Calculations on a freestanding (111)-oriented nonpolar Pbcn Hf$_{0.5}$Zr$_{0.5}$O$_2$ thin film with a thickness of 8 cation layers (orientation given in the axes of a 4.9 × 5.7 × 5.2 Å cell, Hf planes alternating with Zr planes, both faces clean) with r2SCAN+rVV10 (remark: not checked against measurements) yield an energy of the crystal that it was cut from relative to the bulk monoclinic (P21/c) phase of 131.9 meV per cation.

Calculations on a freestanding (011)-oriented HfO$_2$ thin film 8 cation layers thick, cut from the ferroelectric orthorhombic Pca2_1 phase (polar axis: c, adsorbates: none) with LDA on r2SCAN+rVV10 geometries (remark: not checked against measurements) yield an energy of the crystal that it was cut from relative to the bulk monoclinic (P21/c) phase of 48.6 meV per cation.